Simulation summary

| Formula | Case | Theory | Remark | Result |
|---|---|---|---|---|
| Si(001)-(2×1):H at an in-plane strain of −3.0% | reaction Si3H8(g) + H* → SiH3* + Si2H6(g) (exchange with a surface group; the molecule's Si atom gives one of its own H atoms to the leaving group, and takes the surface's) at a surface Si atom, lateral cell area of 2.22 nm² | r2SCAN+rVV10 | - | lower limit of the transition-state imaginary frequency 42 cm^-1 |
| OH-terminated amorphous SiO2 (4.1 OH nm⁻²) | reaction O-H* + Si2H6 → O-SiH3* + SiH4, slab cell with a surface area of 1.45 nm² | r2SCAN+rVV10 | an unconfirmed saddle; one patch of a glass that a learned potential made; the slab has a lower form | TS imaginary frequency (lower bound) 410 cm^-1 |